## Mg<sub>3</sub>WO<sub>6</sub> (No. 14), (011) surface plane
DFT (r2SCAN) results
surface formation energy: 1.26 J/m^2

## YAl<sub>3</sub>Ge<sub>3</sub> (No. 194), (0001) surface plane
DFT (r2SCAN) results
surface formation energy: 0.57 J/m^2

## BaAl<sub>4</sub>O<sub>7</sub> (No. 15), (110) surface plane
DFT (r2SCAN) results
surface formation energy: 1.42 J/m^2

## Au<sub>2</sub>HgIn<sub>2</sub>Sn (No. 160), (01-12) surface plane
DFT (r2SCAN) results
surface formation energy: 0.55 J/m^2

## MgSiAsP (Cc), (010) surface
DFT (r2SCAN) results
surface formation energy: 0.81 J/m^2

## WRu<sub>3</sub> (No. 187), (10-10) surface plane
DFT (r2SCAN) results
surface formation energy: 2.87 J/m^2

## YRh<sub>2</sub>B<sub>2</sub>C (No. 139), (110) surface plane
DFT (r2SCAN) results
surface formation energy: 1.81 J/m^2

## Hf<sub>4</sub>MoIr<sub>3</sub> (No. 139), (314) surface plane
DFT (r2SCAN) results
surface formation energy: 2.45 J/m^2

## CsAgThS<sub>3</sub> (No. 63), (021) surface plane
r2SCAN+rVV10 results
surface formation energy: 0.55 J/m^2

## Ga<sub>3</sub>AsTeSe<sub>2</sub> (No. 8), (010) surface plane
r2SCAN+rVV10 results
surface formation energy: 0.55 J/m^2

## Pm2Ag (P4/mmm), (103) surface
DFT (r2SCAN) results
surface formation energy: 0.92 J/m^2

## HfTe<sub>5</sub> (No. 63), (041) surface plane
r2SCAN+rVV10 results
surface formation energy: 0.23 J/m^2

## Sc2SbTe (R-3m), (10-14) surface
DFT (r2SCAN) results
surface formation energy: 0.49 J/m^2

## SrAlGeF (No. 129), (103) surface plane
DFT (r2SCAN) results
surface formation energy: 0.75 J/m^2

## In5Te3 (Cmcm), (201) surface
r2SCAN+rVV10 results
surface formation energy: 0.32 J/m^2

## parsonsite (Pb<sub>2</sub>UO<sub>2</sub>(PO<sub>4</sub>)<sub>2</sub>), (010) surface plane
DFT (r2SCAN) results
surface formation energy: 0.35 J/m^2

## Pd<sub>3</sub>Cu<sub>13</sub> (No. 38), (111) surface plane
DFT (r2SCAN) results
surface formation energy: 1.53 J/m^2

## Nb5Si3 (I4/mcm), (114) surface
DFT (r2SCAN) results
surface formation energy: 2.56 J/m^2

## CaSn<sub>2</sub>O<sub>3</sub> (No. 62), (010) surface plane
DFT (r2SCAN) results
surface formation energy: 0.09 J/m^2

## LaCuAl<sub>6</sub> (No. 123), (100) surface plane
DFT (r2SCAN) results
surface formation energy: 1.06 J/m^2

## Pb<sub>2</sub>Se<sub>3</sub> (No. 164), (10-11) surface plane
r2SCAN+rVV10 results
remark: perhaps lowered by a distortion
surface formation energy: 0.33 J/m^2

## sillenite Bi<sub>12</sub>AlO<sub>20</sub>, (301) surface plane
r2SCAN+rVV10 results
surface formation energy: 0.64 J/m^2

## SrAg<sub>2</sub>SiS<sub>4</sub> (No. 23), (001) surface plane
DFT (r2SCAN) results
surface formation energy: 0.41 J/m^2

## HfZr2Si2 (P4/mbm), (221) surface
DFT (r2SCAN) results
surface formation energy: 2.16 J/m^2

## Ag2Ga2TeSe3 (C2), (001) surface
r2SCAN+rVV10 results
surface formation energy: 0.45 J/m^2

## Li<sub>2</sub>ZnSnS<sub>4</sub> (No. 7), (032) surface plane
r2SCAN+rVV10 results
surface formation energy: 0.56 J/m^2

## ordered ScMg<sub>0.5</sub>Hg<sub>0.5</sub> (No. 225), (110) surface plane
r2SCAN+rVV10 results
surface formation energy: 1.23 J/m^2

## Ca<sub>2</sub>Pd<sub>3</sub>Al (No. 166), (11-23) surface plane
DFT (r2SCAN) results
surface formation energy: 1.11 J/m^2

## RbO<sub>3</sub> (No. 14), (100) surface plane
DFT (r2SCAN) results
remark: may be polar
surface formation energy: 0.19 J/m^2

## Sr<sub>2</sub>HfO<sub>4</sub> (No. 138), (001) surface plane
DFT (r2SCAN) results
surface formation energy: 0.87 J/m^2

## ordered Mg<sub>0.75</sub>Zn<sub>0.25</sub>O (No. 31), (100) surface plane
r2SCAN+rVV10 results
surface formation energy: 1.60 J/m^2

## Cu<sub>2</sub>S<sub>3</sub> (No. 43), (331) surface plane
r2SCAN+rVV10 results
remark: may be polar
surface formation energy: 0.41 J/m^2